Formula & Space group & Case & Method & Remark & Result \\
\hline
orthorhombic Na2GeO2 & P212121 & - & DFT-PBEsol & - & orientationally averaged effective hole mass (harmonic average) 2.044 m₀; G_Hill 27.89 GPa; Hill Young's modulus EH 68.19 GPa; Poisson's ratio νH in the Hill approximation 0.223; polycrystalline longitudinal sound velocity 4.802 km s⁻¹ \\
orthorhombic KLaZr2O6 & Amm2 & - & DFT-PBE & - & orientationally averaged effective hole mass (harmonic average) 1.473 m₀ \\
monoclinic In6P5As & Cm & +2% uniaxial strain along [001], other dimensions held & DFT-PBEsol & doubtful: the gap is so narrow that the bands may be inverted & orientationally averaged effective hole mass (harmonic average) 0.066 m₀ \\
Sn3GeO4 & C2/m & +1.5% uniaxial strain along [001] & rev-vdW-DF2 & - & orientationally averaged effective hole mass (harmonic average) 2.327 m₀; strain energy per atom 0.150 meV/atom; applied uniaxial stress (σ > 0 for tension) 0.425 GPa \\
monoclinic ordered Ba0.5Sr0.5TiO3 & Pm & at 6 GPa & vdW-DF-C09 & doubtful & orientationally averaged effective hole mass (harmonic average) 1.092 m₀ \\
beta-tritin tetranitride & - & - & DFT (r2SCAN) & doubtful & orientationally averaged effective hole mass (harmonic average) 2.738 m₀ \\
orthorhombic diantimony trioxide (Sb2O3) & Fdd2 & on the lattice of Au2O3 & DFT (r2SCAN) & - & orientationally averaged effective hole mass (harmonic average) 0.394 m₀ \\
hexagonal ordered ScIn0.5Al0.5O3 & P-6m2 & on the lattice of Sc2GaAlO6 & DFT-PBEsol & doubtful & orientationally averaged effective hole mass (harmonic average) 1.346 m₀ \\
trigonal PbZn3Te4 & P3m1 & - & DFT-PBEsol & - & orientationally averaged effective hole mass (harmonic average) 0.352 m₀ \\
La2Ti2O7 & Cmc21 & -2.25% biaxial strain in the (001) plane, other dimensions held & rev-vdW-DF2 & - & orientationally averaged effective hole mass (harmonic average) 2.163 m₀; strain energy per atom 15.46 meV/atom; mean in-plane stress σ∥ (positive = tensile) -9.126 GPa \\
HfZrO4 & P-4m2 & -0.8% biaxial strain in the (001) plane & DFT (LDA) & - & orientationally averaged effective hole mass (harmonic average) 1.217 m₀; strain energy per atom 2.676 meV/atom; mean in-plane stress σ∥ (positive = tensile) -5.096 GPa \\
monoclinic ordered Zr0.5Ti0.5O2 & P21/m & - & DFT (LDA) & doubtful: the cell's symmetry or starting geometry may have kept it from a lower structure & orientationally averaged effective hole mass (harmonic average) 2.056 m₀ \\